hydroxylated α-Al2O3(0001) with 15.3 bridging OH per nm², recoil ejection of H from the surface, kick along the outward normal to the H atom, which has 1 H-O bond to the surface and is outermost, 1.37 nm² cell at 0 K, one trajectory after a recoil of 5.321 eV by r2SCAN molecular dynamics => site-projected magnetic moment of the H (atomic spheres) at 1.87 fs 0.00 μB, site-projected magnetic moment of the H (atomic spheres) at 4.96 fs 0.29 μB, site-projected magnetic moment of the H (atomic spheres) at 10.49 fs 0.36 μB, site-projected magnetic moment of the H (atomic spheres) at 17.9 fs 0.38 μB, site-projected magnetic moment of the H (atomic spheres) at 26.05 fs 0.38 μB